HSE06 gives a cadmium-on-iron substitution in MnFe2ZnN (space group P4/mmm) (on 1 of 12 sublattice sites) a net spin moment of the cell of 46.36 μB and a largest spin moment on one atom of 3.451 μB.

PET-OMat-S (machine-learned potential) gives HfTiV2O8 (space group Pm) a volume of 17.7 Å³ per atom.

vdW-DF-C09 predicts that a lithium-on-manganese substitution (next to 4 Co and 4 Mn) in Mn2CoAl (space group F-43m) (on 1 of 16 sublattice sites) (remark: doubtful: the moment doesn't fit the electron count, so bands are partly filled on this k-mesh) has a net spin moment of the cell of 53.85 μB and a largest spin moment on one atom of 3.268 μB.

vdW-DF3-opt1 gives HfZrSbAs (space group P-3m1) a theoretical band gap of 0.00 eV.

r2SCAN predicts that CoPt4Pd (space group P4/mmm) has a magnetic moment of 0.65 μB per atom.

PBEsol gives Cd substituting for Ag (next to 6 Ag, 3 Co and 3 Ni) in Co5Ni3Ag2 (space group P3m1) (25% Cd) a lattice constant a of 2.570 Å, a lattice constant c of 20.78 Å, a mean distance from the doped site to its 12 nearest neighbours of 2.672 Å and a change in volume per atom of 0.797 %.

HSE06 predicts that a neutral Pd-on-Pt antisite in MgZrPtPd (space group F-43m) (32-atom cell) has a density of states within about 0.4 eV of the Fermi level of 0.493 states/eV per atom.

RS-DDH predicts that K2TeBr4I2 (space group I4/m) has a theoretical widest gap near the Fermi level of 2.950 eV and a theoretical gap between filled and empty levels of 2.950 eV.

PBEsol predicts that the (11-20) surface of VSnO2 (space group R-3m) (4.6 Å film) has a magnetic moment of 0.42 μB per atom.

r2SCAN predicts that a fluorine-on-oxygen substitution (next to 2 Ca and 3 In) in calcium indate (CaIn2O4) (space group Cmcm) (on 1 of 16 sublattice sites) has a theoretical widest gap near the Fermi level of 2.066 eV and a theoretical gap between filled and empty levels of 0.000 eV. When undoped CaIn2O4 (Pnma) is measured, the band gap is 3.2 eV (powder, approximate, RuO2-loaded photocatalyst).

HSE06 predicts that Mg2AlGa3S4Se4 (space group P1) has a volume of 24.1 Å³ per atom.

r2SCAN predicts that Zn substituting for Au in Ba2Pd4AuGe3 (space group P-4m2) (1 in 4) has a lattice constant a of 4.563 Å, a lattice constant c of 10.24 Å, a mean distance from the doped site to its 4 nearest neighbours of 2.561 Å and a change in volume per atom of -0.521 %.